First-principles data

[HSE06] B₂CLaPt₂ [#139], (100) surface, 5.8 Å film: electron work function = 4.1 eV
[WC] Al₃Ca₃Ge₂Pd [#189], (10-10) surface, 18.0 Å film: electron work function = 2.4 eV
[HSE06] VPd, (001) film, about 12 Å thick, with Ni for the outermost Pd: electron work function = 5.1 eV
[PBEsol] ScGeTe [P4/nmm], (100) surface, 13.4 Å film: electron work function = 4.4 eV
[PBEsol] NbNi₄ [#74], (001) surface, 12.2 Å film: electron work function = 4.9 eV
[rMS-RPBEl] FeRhTaZn [#216], (110) surface, 10.6 Å film: electron work function = 4.6 eV
[r²SCAN+SOC] AuInLa₃Mg₂Pt₂ [#38], (010) surface, 6.6 Å film: electron work function = 2.8 eV
[mBEEF] MnCo2 [Cmcm], (010) surface, 12.7 Å film (remark: doubtful): electron work function = 4.6 eV